Simulation summary

According to r2SCAN+rVV10, a shorted capacitor of (0001)-oriented wurtzite-type AlN with (001)-oriented, NiO2-terminated LaNiO3 electrodes (8 cation planes thick, cubic perovskite LaNiO3 strained to fit the film, single domain) (remark: not checked against measurements; an electrode reconstructed; an interface reacted; sensitive to spin) has an electric displacement field in the film's middle of 135.7 μC/cm².